{"formula": "m-HfO₂(-111) fluorinated to 18.3 F per nm²", "case": "reaction Hf* + F* + SiH4(g) → HfH* + SiH3F(g) at a top Hf atom (originally bonded to already come out onto the surface, 6.3 Å from its site, and has 6 F), in a rebuilt form of the surface, 1.31 nm² cell", "xc": "ωB97M-V//r2SCAN+rVV10", "remark": "not checked against measurements; the surface has many rebuilt forms, and lower ones may exist; the surface is metastable, as it has a lower form", "reaction energy for uptake of the ligand [eV]": 1.20}